TiCr$_2$Si$_6$(001) surface in No. 21, 19.0 Å film
functional: rVV10
remark: doubtful: it includes the strain energy of another functional's geometry
surface energy γ: 2.07 J/m^2

CuAl2-type Ta$_2$Ni(101) surface, 7.7 Å film
functional: PET-OMat-S (machine-learned potential)
surface energy γ: 2.65 J/m^2

fcc elemental tin(110) surface, 8.5 Å film
functional: LDA
surface energy γ: 0.54 J/m^2
experiment: Sn (I41/amd): mean surface energy 0.68 J/m² (polycrystal)

CsCl-type MgPd(110) surface, 6.8 Å film
functional: MACE-MPA-0 (machine-learned potential)
surface energy γ: 1.08 J/m^2

ordered Ga$_{0.5}$Al$_{0.5}$As(100) surface in No. 31, 8.1 Å film
functional: LDA
remark: doubtful: it includes the strain energy of another functional's geometry
surface energy γ: 0.76 J/m^2

ullmannite-type NiSbSe(001) surface, 12.1 Å film
functional: r²SCAN
remark: doubtful: it includes the strain energy of another functional's geometry
surface energy γ: 0.48 J/m^2

ordered In$_{0.75}$Ga$_{0.25}$P(010) surface in No. 8, 6.1 Å film
functional: r²SCAN
surface energy γ: 0.70 J/m^2

BaPb$_3$(0001) surface in No. 166, 14.3 Å film
functional: r²SCAN
remark: doubtful: it includes the strain energy of another functional's geometry
surface energy γ: 0.38 J/m^2